Calculated properties

## Al(OH) + Cl⁺ + 2e⁻ channel in the electron ionization of gas-phase AlCl(OH)
ωB97M-V//ωB97X-D3(BJ) results
remark: not checked against measurements
thermochemical onset at 0 K: 15.82 eV

## amorphous InGaZnO₄, Ga atom (bonded to 4 O at 1.80 to 1.88 Å), defect-free, quenched sample 8
r2SCAN results
remark: such values missed their lab check; a learned potential made the glass
NQCC C_Q for Ga-71: -15.5 MHz
EFG asymmetry parameter η: 0.15